According to r2SCAN, triclinic Al5NiEr6O18 (space group P-1) has a density of 8.17 g/cm³ and an energy relative to the most stable decomposition products of 15 meV/atom.